DFT results

Calculations on Cl1 Li3 O4 S1 (P4/nmm) (element: Li, temperature: 600, vacancies: 2) with PET-MAD corrected by r2SCAN, by classical dynamics yield a log₁₀ D*(Li) (value or upper bound, 600 K, 2% Li vacancies, MD with a DFT-corrected MLIP) of -5.79 cm²/s, a base-10 logarithm of the partial ionic conductivity of lithium at 600 K with 2% of Li sites unoccupied (value or upper bound) of -0.63 log₁₀ of S/cm and an activation energy for Li diffusion with 2% Li vacancies from MD with a DFT-corrected potential of 0.32 eV.
With PET-MAD corrected by r2SCAN, by classical dynamics, we obtain for Li2TeO4 (lithium tellurate) (P2/c) (element: Li, temperature: 600, vacancies: 2) (remark: an upper limit) a log₁₀ D*(Li) (value or upper bound, 600 K, 2% Li vacancies, MD with a DFT-corrected MLIP) of -6.03 cm²/s and a base-10 logarithm of the partial ionic conductivity of lithium at 600 K with 2% of Li sites unoccupied (value or upper bound) of -0.56 log₁₀ of S/cm.
With PET-MAD corrected by r2SCAN, by classical dynamics, we obtain for Li2 S4 Sn1 Zn1 (Pc) (remark: an upper limit) a log₁₀ D*(Li) (value or upper bound, 600 K, 2% Li vacancies, MD with a DFT-corrected MLIP) of -7.08 cm²/s and a base-10 logarithm of the partial ionic conductivity of lithium at 600 K with 2% of Li sites unoccupied (value or upper bound) of -2.29 log₁₀ of S/cm.